{"compound": "the bcc W(110) / 45.8 O atoms per nm² / bcc W(110) junction", "system": "listed from the bottom up, close-packed rows parallel", "method": "RPBE", "remark": "the same calculation in r2SCAN missed its lab check; an idealized interface; the parted faces rebuild; a small or negative work is unsure; a lower structure may exist", "work of separation W_sep at the weakest plane [J/m^2]": -0.01}
{"compound": "Σ61 (11 1 0)[001] symmetric tilt grain boundary in bcc Mo", "method": "PBEsol", "remark": "not checked against measurements; may depend on the cell's size", "interfacial work of separation [J/m^2]": 5.84}
{"compound": "WC-type WC (20-21) twin boundary", "method": "RPBE", "remark": "not checked against measurements", "interfacial work of separation [J/m^2]": 4.33}
{"compound": "fcc Cu(111)/S/fcc Cu(111) junction with 7.5 S atoms per nm²", "system": "order bottom → top, close-packed rows parallel, leads in twin relation", "method": "RPBE", "remark": "the same calculation in r2SCAN missed its lab check; an idealized interface; the parted faces rebuild; a lower structure may exist", "work of separation W_sep at the weakest plane [J/m^2]": 0.44}